First-principles data

Task: estimate the DFT-r2SCAN result for trigonal Hf9Mg4Li2N14 in P-3m1 (wavelength: 633, thickness: 10).
Answer: colour coordinate a* 36, b* 1, C* 36, flat-surface solar absorptance 47 %, daylight transmittance at a film thickness of 10 nm 94 % and hyperbolic window width ΔE 0.25 eV

Q: What does DFT-r2SCAN give for monoclinic CdCs7BC57 in Pm (wavelength: 633, thickness: 10)?
A: The colour coordinate a* is 34, the b* is -9, the C* is 35, the flat-surface solar absorptance is 59 %, the daylight transmittance at a film thickness of 10 nm is 93 % and the hyperbolic window width ΔE is 1.05 eV.